Calculated properties

Rh, (111) surface slab, slab thickness of about 11 Å | PBE | near-Fermi-level density of states (DOS, window half-width ≈ 0.2 eV): 1.578 states/eV per atom
Al₃GaN₄ in Pm3̄m, Ti_Ga center, on 1 of 4 sublattice sites | LDA (remark: doubtful: it includes the strain energy of another functional's geometry) | substitutional energy: -2.03 eV
WVN₂ in P6₃/mmc, v_W⁰ center, supercell of 32 atoms | PBE | avg. 1NN radial relaxation around the defect (+ outward, − inward): -0.004 Å | largest host-atom relaxation distance: 0.093 Å
Pb₃S₂Se in C2/m | PET-MAD-S 1.6 (machine-learned potential) | ΔEf: -0.70 eV per atom
Hf₃TiO₈ in I4̄2m, V_Hf⁰ center (4-fold site), supercell of 24 atoms | LDA | calculated largest spacing between adjacent energy levels near the Fermi level: 3.549 eV | calculated ε(lowest unoccupied) − ε(highest occupied): 0.000 eV
TlAlPAs in P3m1, Sn_Tl center, on 1 of 9 sublattice sites | PBEsol | a-axis lattice constant: 4.093 Å | c-axis lattice parameter: 6.847 Å | mean dopant-site bond length (CN = 4): 2.580 Å | relative variation of the volume per atom: -0.132 %
In2GaB3Al2P8 in Pm | PET-MAD-S 1.6 (machine-learned potential) | atomic volume: 18.0 Å³ per atom
W2MoS3Se3 in Cm, sheet, 1 layer | PBE+D3(BJ) (remark: doubtful) | ionization potential: 5.54 eV